{"compound": "TaWAs2", "space_group": "Amm2", "method": "TPSS", "remark": "doubtful: it includes the strain energy of another functional's geometry", "formation energy per atom [eV atom⁻¹]": -0.14}